DFT results

crystal  space group  system  theory  remark  result
BaBiO₆SbSr  Cm  -  HSE06  -  volume per atom 15.2 Å3/atom
BePb₄S₅  R3̄m  -  MS1  -  calculated E_gap 0.00 eV
BiMg₄N₆Nb  Cm  -  r2SCAN  -  lowest optical-branch frequency at the BZ center (negative for an imaginary mode) 126.6 cm-1; average electronic part of the relative permittivity 5.713
Cu₂In₂MgS₅  Cm  (010)-plane biaxial strain: +3%  PBEsol  -  volume per atom 21.9 Å3/atom
AgAlZr₂  P4/mmm  -  PBEsol  -  B0 114 GPa
yttrium(III) selenide (Y₂Se₃)  C2/c  -  PBEsol  without LO-TO splitting  ω_max(Γ) 228 cm-1
IrB  P63/mmc  -  r2SCAN  -  density of electronic states g(E) within roughly 0.2 eV on either side of the Fermi level 0.140 states/eV per atom; ħω_p (directional average) 4.872 eV; ħω_p,ab 4.675 eV; ωp ∥ c 5.244 eV; bulk resistivity × MFP, directional mean 19.10 10⁻¹⁶ Ω m²; in-plane ρ0 × λ (⊥ c) 25.28 10⁻¹⁶ Ω m²
LiNbO2  P63/mmc  +1.6% biaxial strain in the (11-20) plane  r2SCAN  -  calculated smallest direct gap 1.676 eV